DFT results

We ran HSE06 hybrid DFT on an interstitial F atom next to a Si-on-C antisite (F_i–Si_C) in 4H-SiC [#186] (on the hexagonal site of C, net spin 1 μB at charge 0 and 0 μB at charge -1) (remark: one charge is never the lowest (negative U); such values missed their lab check) and found that its spectral width of the emission at T = 0 K (e⁻ capture, initial q = 0) is 0.45 eV and its FWHM at 0 K of the luminescence from hole capture by a centre of charge -1 is 0.38 eV.

When a substitutional Zn impurity next to a substitutional S impurity (Zn_Si–S_Si) in c-Si (net spin 1 μB at charge +1 and 0 μB at charge 0) is calculated with HISS (remark: such values missed their lab check), the spectral width of the emission at T = 0 K (e⁻ capture, initial q = +1) is 0.18 eV.

We ran DD-r2SCAN on substitutional Zn on the In site (Zn_In) in c-In2O3 (on the In site with 6 O neighbours at a mean 2.19 Å, net spin 1 μB at charge 0 and 0 μB at charge -1, in a metastable form at charge 0) (remark: the same atoms are lower as another defect; the host also self-traps holes; such values missed their lab check) and found that its FWHM at 0 K of the luminescence from hole capture by a centre of charge -1 is 0.33 eV.

When Be on Ga's site next to a vacancy of N in wurtzite GaN [P63mc] (net spin 0 μB at charge +2 and 1 μB at charge +1) is calculated with r2SCAN meta-GGA (remark: one charge is never the lowest (negative U); such values missed their lab check), the spectral width of the emission at T = 0 K (e⁻ capture, initial q = +2) is 0.40 eV.

We ran r2SCAN meta-GGA on C on O's site in HfZrO4 [Pc] (on the O site with 2 Hf + 2 Zr neighbours at a mean 2.19 Å, net spin 0 μB at charge +2 and 1 μB at charge +1, in a metastable form at charge +1) (remark: it has rearranged away from the named sites; one charge is never the lowest (negative U); the host also self-traps holes; such values missed their lab check) and found that its FWHM at 0 K of the luminescence from hole capture by a centre of charge +1 is 0.48 eV.

When Zr on Hf's site next to Zr on Hf's site in monoclinic HfO2 [P21/c] (net spin 0 μB at charge 0 and 1 μB at charge -1) is calculated with HISS (remark: the host also self-traps holes; such values missed their lab check), the FWHM at 0 K of the luminescence from hole capture by a centre of charge -1 is 0.55 eV.

When a missing As atom next to substitutional Sn on the Ga site (v_As–Sn_Ga) in zincblende GaAs (net spin 0 μB at charge +2 and 1 μB at charge +1) is calculated with HSE06 hybrid DFT (remark: one charge is never the lowest (negative U); such values missed their lab check), the FWHM at 0 K of the luminescence from hole capture by a centre of charge +1 is 0.13 eV.

When interstitial B in BN [F-43m] (net spin 0 μB at charge +1 and 1 μB at charge 0, in a metastable form at charge 0) is calculated with DD-r2SCAN (remark: such values missed their lab check), the spectral width of the emission at T = 0 K (e⁻ capture, initial q = +1) is 0.46 eV and the FWHM at 0 K of the luminescence from hole capture by a centre of charge 0 is 0.74 eV.